DFT results

At the DFT-PBE level, ordered Sn0.5Ge0.5Te in C2/m (+1.5% equibiaxial strain in (100), other strain components zero) (remark: doubtful: the gap is so narrow that the bands may be inverted) shows a hole mass (harmonic mean over directions) of 0.095 m_e. According to Tersoff (force field), Ge13Si in R3m (+3% biaxial strain parallel to (10-10)) has an energy relative to the unstrained cell of 20.93 meV/atom and a mean in-plane stress, positive in tension of 4.736 GPa. According to DFT-PBEsol, AgCrS2 in R3m (-1% biaxial strain parallel to (0001)) has a lowest optical phonon at the zone centre (negative if imaginary) of 43.09 cm⁻¹. According to DFT-PBEsol, AlAsGaN in Pmm2 (remark: doubtful) has a density of states within about 0.2 eV of the Fermi level of 0.161 states/eV per atom. According to DFT-PBEsol, lonsdaleite Ge (remark: doubtful) has a shear modulus (Hill average) of 46.25 GPa, a Young's modulus (Hill average) of 112.9 GPa, an elastic constant C11 of 141.4 GPa, an elastic constant C12 of 39.65 GPa, an elastic constant C13 of 25.57 GPa and an elastic constant C33 of 142.7 GPa. Experimentally, Ge (Fd-3m) has a shear modulus of 54.5 GPa (isotropic aggregate from single-crystal data) and a Young's modulus of 128 GPa. According to DFT-PBEsol, ordered Si2.5Ge0.5C2 in R3m (remark: doubtful) has a density of states within about 0.2 eV of the Fermi level of 0.130 states/eV per atom. At the PET-OMat-S (machine-learned potential) level, CuInSn in I4mm (remark: doubtful: it includes the strain energy of another functional's geometry) shows a formation energy of 0.08 eV/atom. According to SevenNet-l3i5 (machine-learned potential), Ni2ZrTiO6 in R3 has a lowest optical phonon at the zone centre (negative if imaginary) of 157.8 cm⁻¹.